Calculated properties

Within PBEsol, a two-dimensional structure of SnGe<sub>3</sub>S<sub>5</sub>Se<sub>3</sub> is found to have a ΔE<sub>mix</sub> vs. isostructural 2D Sn<sub>4</sub>S<sub>5</sub>Se<sub>3</sub> and 2D Ge<sub>4</sub>S<sub>5</sub>Se<sub>3</sub> of 14.87 meV/atom.
A two-dimensional structure of Sn<sub>3</sub>GeS<sub>5</sub>Se<sub>3</sub> was studied in PBEsol, where its ΔE<sub>mix</sub> vs. isostructural 2D Sn<sub>4</sub>S<sub>5</sub>Se<sub>3</sub> and 2D Ge<sub>4</sub>S<sub>5</sub>Se<sub>3</sub> equals 9.869 meV/atom.
Within PBEsol, a two-dimensional structure of Sn<sub>2</sub>Ge<sub>2</sub>S<sub>5</sub>Se<sub>3</sub> is found to have a ΔE<sub>mix</sub> vs. isostructural 2D Sn<sub>4</sub>S<sub>5</sub>Se<sub>3</sub> and 2D Ge<sub>4</sub>S<sub>5</sub>Se<sub>3</sub> of 17.94 meV/atom.